Simulation summary

hybrid DFT (HSE06) gives Sr2Mg7As6 in P2/m a theoretical electronic band gap of 1.88 eV.